Q: What does HSE06 give for Lu2InGe (Amm2)?
A: The calculated band gap is 0.00 eV.

Task: estimate the TM result for gallium aluminum nitride (Ga4AlN5) (I-4m2) (under 8 GPa).
Answer: calculated band gap 2.36 eV
Experimentally, Al0.2Ga0.8N (alloy, P63mc) has an optical gap of 3.88 eV (film, n-type, on sapphire, from transmission cut-off near 320 nm, nominal composition, optical transmission).

Task: estimate the PBEsol result for lanthanum silver tungsten oxide (LaAgW2O8) (I-4).
Answer: calculated band gap 2.84 eV

Q: What does HSEsol+SOC give for PbAl2SnO6 (Amm2)?
A: The calculated band gap is 2.63 eV.

Task: estimate the PBEsol result for sodium indium gallium oxide (Na3In2GaO6) (P-31m) (ε_[0001] = +2%, uniaxial).
Answer: calculated band gap 2.04 eV

Task: estimate the GW (G0W0 from r2SCAN) result for Hg3 Mg1 S2 Se4 Zn2 (P1).
Answer: calculated band gap 1.08 eV

Q: What does DD-RSH-CAM give for Br2 C1 Y2 (R-3m) ([11-20], [0001] shear strain component = +1.2%)?
A: The calculated band gap is 1.87 eV.

Task: estimate the r2SCAN-L result for Mg2Zn2S3Se (Pm) (+0.8% uniaxial strain along [010]).
Answer: calculated band gap 2.64 eV

Q: What does M08-HX give for GaAl3SbAs3 (R3m) (-1.2% uniaxial strain along [1-100])?
A: The calculated band gap is 2.89 eV.

Q: What does HSEsol give for Ga1 S2 Sb1 (P2/c)?
A: The calculated band gap is 0.00 eV.

Q: What does optB86b-vdW give for zinc tin lead antimonide (Zn2SnPbSb4) (I-4) (under 1.5 GPa)?
A: The calculated band gap is 0.00 eV.

Q: What does AM05 give for strontium calcium cadmium sulfide (SrCa4CdS6) (C2/m)?
A: The calculated band gap is 2.54 eV.

Q: What does r2SCANh give for cesium sodium indium bromide (Cs2NaInBr4) (P2/m)?
A: The calculated band gap is 3.59 eV.

Q: What does HSEsol+SOC give for Ge3 Si4 Sn1 (Pm)?
A: The calculated band gap is 0.32 eV.

Q: What does HSE06 give for potassium cadmium oxide (K2CdO2) (I4/mmm)?
A: The calculated band gap is 3.05 eV.

Task: estimate the HISS result for Fe3Si (Fm-3m) (-2.4% uniaxial strain along [001]).
Answer: calculated band gap 0.00 eV
Measurements on unstrained Fe3Si (Fm-3m) find a band gap of 0 eV (metallic, no gap).

Q: What does HSE06 give for Au1 C2 Ge1 Hf4 (P-6m2)?
A: The calculated band gap is 0.00 eV.

Task: estimate the HSE06 result for francium barium fluoride (FrBaF3) (R3c).
Answer: calculated band gap 7.22 eV

Q: What does PBEsol+DMFT give for chromium iridium telluride (CrIrTe) (Cmcm) ([010], [001] shear strain component = +2.4%)?
A: The calculated band gap is 0.00 eV.

Task: estimate the HSE06 result for intermetallic CoNi5 (P2/m).
Answer: calculated band gap 0.00 eV

Q: What does HSE06 give for potassium platinum arsenide (K2PtAs2) (Cmcm)?
A: The calculated band gap is 1.15 eV.

Task: estimate the HSE06+D3 result for Cl2 O1 Se1 (P21/m).
Answer: calculated band gap 4.43 eV

Task: estimate the HSE06 result for Cd2 Hg1 S2 Sn1 Te2 (Cm).
Answer: calculated band gap 0.00 eV

Task: estimate the HISS+SOC result for rubidium sodium indium fluoride (Rb2NaInF6) (I4/m) (+3.6% biaxial strain parallel to (110)).
Answer: calculated band gap 8.70 eV